Calculated properties

[B3LYP] Ag2ZnSnTe4 (space group I-4): calculated direct band gap = 0.998 eV